formula & system & functional & remark & segregation energy from a substitutional site in bulk CuAl2 (negative if bound) (most stable site) [eV] \\
\hline
Sn on the Cu site at the (112)[11̄0] symmetric tilt grain boundary in θ-CuAl₂ & areal solute density 1/0.83 nm⁻² & DFT-r2SCAN & not checked against measurements & -0.45 \\